Calculated properties

[r2SCAN] Zn4Si (space group R-3m): density = 6.60 g/cm³, energy above competing phases = 171 meV/atom, cohesive energy = 1.93 eV/atom, states at Fermi level = 0.26 per eV per atom
[PBEsol] Sc3SnB (space group Pm-3m): density = 4.50 g/cm³, energy above competing phases = 26 meV/atom, states at Fermi level = 0.29 per eV per atom
[r2SCAN] Nb2CS2 (space group R-3m): density = 5.28 g/cm³, cohesive energy = 6.28 eV/atom, states at Fermi level = 0.162 per eV per atom
[r2SCAN+rVV10] AgAuAs2Te2 (space group P-1): density = 7.73 g/cm³, energy above competing phases = 39 meV/atom, cohesive energy = 3.03 eV/atom
[rev-vdW-DF2] carbon disulfide (space group Cmce): density = 1.65 g/cm³, energy above competing phases = 313 meV/atom [lab value: density 1.554 g/cm³]
[r2SCAN+rVV10] Hf5Se8 (space group C2/m): density = 8.42 g/cm³, energy above competing phases = 17 meV/atom, cohesive energy = 5.71 eV/atom, states at Fermi level = 0.33 per eV per atom
[r2SCAN] Mn2ZrAl (space group Fm-3m): density = 5.87 g/cm³, energy above competing phases = 125 meV/atom, cohesive energy = 4.14 eV/atom, states at Fermi level = 0.76 per eV per atom
[r2SCAN] TaMoNiB2 (space group Imm2): density = 11.20 g/cm³, energy above competing phases = -21 meV/atom, cohesive energy = 6.78 eV/atom, states at Fermi level = 0.39 per eV per atom
[r2SCAN] δ-TaN (space group Fm-3m): density = 15.24 g/cm³, energy above competing phases = 397 meV/atom, cohesive energy = 7.33 eV/atom, states at Fermi level = 0.37 per eV per atom [lab value: density 15.6 g/cm³ (δ, fcc); TaN (hexagonal, P-62m): cohesive energy 7.8 eV per atom (atomization enthalpy at 298 K, thermochemical cycle)]
[HSE06] W7MoTe16 (space group Pm): density = 8.27 g/cm³, energy above competing phases = -1 meV/atom
[r2SCAN] alpha-antimony tetroxide: density = 6.53 g/cm³, energy above competing phases = -83 meV/atom, cohesive energy = 4.24 eV/atom [lab value: density 6.64 g/cm³ (cervantite, synthetic); SbO2 (phase not stated): cohesive energy 4.1853 eV per atom (0 K)]
[r2SCAN] CsKAl2O4 (space group Pca21): density = 3.81 g/cm³, energy above competing phases = 22 meV/atom, cohesive energy = 5.28 eV/atom
[rev-vdW-DF2] Sn4Ge4SeS7 (space group P21): density = 4.80 g/cm³, energy above competing phases = 13 meV/atom
[r2SCAN] Mg5Ga6O14 (space group P-1): density = 5.10 g/cm³, energy above competing phases = 38 meV/atom, cohesive energy = 5.06 eV/atom
[r2SCAN] BaSnTeO6 (space group P312): density = 5.56 g/cm³, energy above competing phases = -33 meV/atom, cohesive energy = 4.69 eV/atom
[r2SCAN] LaPt2O4 (space group I41/a): density = 10.70 g/cm³, energy above competing phases = -40 meV/atom, cohesive energy = 5.59 eV/atom, states at Fermi level = 0.52 per eV per atom